DFT results

- BaNiSe2O8 in No. 148, N at the O position (N_O) (3-fold site), 1 in 32: PBEsol+DMFT largest lasting moment of a d shell in the paramagnet 1.865 μB, largest instantaneous moment of a d shell 1.903 μB
- CrB-type manganese monoboride, Lu at the Mn position (Lu_Mn), 8.33% Lu: PBEsol+DMFT largest lasting moment of a d shell in the paramagnet 1.570 μB, largest instantaneous moment of a d shell 2.419 μB
- PdNi5Se8 in No. 216: PBEsol+DMFT largest lasting moment of a d shell in the paramagnet 0.124 μB, largest instantaneous moment of a d shell 1.090 μB, mass enhancement of the quasiparticles 1.255
- copper metasilicate (CuSiO3) in No. 51: PBEsol+DMFT (remark: not the ground state) largest lasting moment of a d shell in the paramagnet 0.867 μB, largest instantaneous moment of a d shell 0.942 μB
- RuIr2Co in No. 139, (100) surface, 5.6 Å film: PBEsol+DMFT largest lasting moment of a d shell in the paramagnet 0.779 μB, largest instantaneous moment of a d shell 1.673 μB, mass enhancement of the quasiparticles 1.492
- V4Au2CN in No. 164: PBEsol+DMFT largest lasting moment of a d shell in the paramagnet 0.194 μB, largest instantaneous moment of a d shell 1.853 μB
- PtPdNi2Si2 in No. 99: PBEsol+DMFT largest lasting moment of a d shell in the paramagnet 0.028 μB, largest instantaneous moment of a d shell 0.952 μB, mass enhancement of the quasiparticles 1.085
- FeIr4 in No. 12: PBEsol+DMFT largest lasting moment of a d shell in the paramagnet 1.663 μB, largest instantaneous moment of a d shell 2.346 μB
- Li2MgRuO4 in No. 10, neutral O vacancy (V_O) (next to 3 Li, 1 Mg and 2 Ru), 32-atom cell: PBEsol+DMFT largest lasting moment of a d shell in the paramagnet 1.715 μB, largest instantaneous moment of a d shell 2.117 μB
- InCrO2 in No. 166, Mg at the In position (Mg_In), 1 in 7: PBEsol+DMFT largest lasting moment of a d shell in the paramagnet 2.909 μB, largest instantaneous moment of a d shell 3.058 μB
- RuAl2 in Fddd: PBEsol+DMFT largest lasting moment of a d shell in the paramagnet 0.024 μB, largest instantaneous moment of a d shell 1.404 μB
- C54-titanium disilicide, Rh at the Ti position (Rh_Ti), 12.5% Rh: PBEsol+DMFT largest lasting moment of a d shell in the paramagnet 0.122 μB, largest instantaneous moment of a d shell 1.643 μB